Simulation summary

formula & symmetry & method & result \\
\hline
Pb2CGe & P3m1 & DFT (PBE) & DOS within ~0.2 eV of E$_F$ 0.329 states/eV per atom \\
BiSb$_3$SeTe$_5$ & R3m, No. 160 & MACE-MPA-0+D3(BJ) (machine-learned potential) & compression modulus 37 GPa \\